Simulation summary

WSTe [R3m] by r2SCAN+rVV10 → volume 21.6 Å3/atom